Calculated properties

## V2BS in P6_3/mmc
DFT-r2SCAN results
formation energy: -0.83 eV per atom

## BeB2C2 in P6_3/mmc, NM calculation
DFT-PBE results
formation energy: -0.07 eV per atom

## RuBaSbF in P4/nmm
DFT-r2SCAN results
formation energy: -1.92 eV per atom

## SrGe2Cl4 in P-3m1
HSEsol results
formation energy: -1.45 eV per atom

## TlLa in P4/mmm
DFT-r2SCAN results
formation energy: -0.54 eV per atom

## β-Ga2O3 in C2/m
DFT-PBE results
formation energy: -1.82 eV per atom
expt.: formation enthalpy -1080 kJ/mol (298 K)

## antifluorite K2O in Fm-3m
DFT-HSE06 results
formation energy: -0.97 eV per atom
expt.: formation enthalpy -86.4 kcal/mol (anti-fluorite, 298 K)

## K2PdTe in P63/mmc
DFT-PBE results
formation energy: -0.56 eV per atom

## Mg3SbAs in Pnma
r²SCAN+rVV10 results
formation energy: -0.58 eV per atom

## TmIr2B2 in Fddd
DFT-PBE results
formation energy: -0.72 eV per atom

## Np2Ce3O10 in R-3m
DFT-r2SCAN results
formation energy: -3.71 eV per atom

## tetragonal RhTi
DFT-PBE results
formation energy: -0.74 eV per atom
expt.: RhTi (phase not stated): formation enthalpy -143 kJ/mol (calorimetry at 1400 K, high-temperature mixing calorimetry)

## YCa2AgSe4 in I4/mmm
r²SCAN+rVV10 results
formation energy: -1.86 eV per atom

## Rh2FeNaO8 in P2/c
r²SCAN+U results
formation energy: -0.98 eV per atom

## UN2 in Fm-3m
DFT-r2SCAN results
formation energy: -1.56 eV per atom

## TaMoN2 in Pmmn
DFT-r2SCAN results
formation energy: -0.91 eV per atom

## V15Li9O32 in P-1
r²SCAN+U results
formation energy: -2.48 eV per atom

## Ta3K2I6Cl3 in C2/m
rev-vdW-DF2 results
formation energy: -1.05 eV per atom

## PdCu2Cl4 in P2_1/c
r²SCAN+rVV10 results
formation energy: -0.67 eV per atom

## Mo2F7 in Cmcm
r²SCAN+U results
formation energy: -2.68 eV per atom

## TlNO2 in Amm2
r²SCAN+rVV10 results
formation energy: -0.46 eV per atom
expt.: TlNO2 (cubic, Pm-3m): formation enthalpy -0.368 eV/atom (298 K)

## RbSbF6 in P1
DFT-PBE results
formation energy: -2.50 eV per atom

## CrMnS2 in C2/m
DFT-r2SCAN results
formation energy: -0.95 eV per atom

## Os3Ge7 in Im-3m
DFT-PBE results
formation energy: -0.03 eV per atom